Formula & Symmetry & System & Method & Remark & Surface formation energy [J/m2] \\
\hline
La5Si3 & I4/mcm, #140 & (0 0 1) face & r²SCAN & - & 0.8 \\
Cu16Cd7PdSi8Te8S24 & Cm, #8 & (1 1 1) face & r²SCAN & may be polar & 0.4 \\